DFT results

Task: estimate the HISS result for an interstitial Ir atom in monoclinic hafnium oxide (net spin 1 μB at charge 0 and 0 μB at charge -1, in a metastable form at charge -1) (remark: one charge is never the lowest (negative U)).
Answer: mass-weighted displacement ΔQ between the charge states (0/-1) 3.77 amu^½ Å and largest displacement of an atom between the charge states (0/-1) 0.29 Å